* Tl2Se3 (C2/c), (010) surface, 6.3 Å film: WC electron affinity 3.78 eV
* Si2GeSn (Ama2), (100) surface, 6.0 Å film, hydrogen-capped: TPSS electron affinity 3.41 eV
* scheelite LuPO4, (001)-oriented surface, 11.0 Å film: PBEsol electron affinity 2.27 eV
* trigonal In2AlNAs2 (P3m1, no. 156), (11-20)-oriented surface, 7.9 Å film: HSEsol electron affinity 4.38 eV